Simulation summary

Within r²SCAN, SiGe (F-43m) with In on 1.56% of the Si sites (3.7×10²⁰ cm⁻³) (ordered alloy, periodic array of neutral dopants, at the undoped r2SCAN lattice, no spin-orbit coupling) (remark: not checked against measurements) is found to have a Fermi energy measured down from the top of the valence band in the dopant-free host with as many holes and a uniform neutralizing background of 0.190 eV. a-InGaZnO4 at a low density of 5.24 g/cm³ (pristine structure from quench run 1) was studied in LAK ΔSCF on r²SCAN geometries (remark: such values missed their lab check; a learned potential made the glass), where its Δ[E_B(O 1s) − E_B(In 3d)] (mean binding energies, relative to crystalline In2O3) equals 0.09 eV, its change in the mean core-level separation E_b(O 1s) − E_b(Ga 2p) compared with the β-Ga2O3 crystal equals -0.22 eV and its Δ[E_B(O 1s) − E_B(Zn 2p)] (mean binding energies, relative to crystalline ZnO) equals -0.34 eV.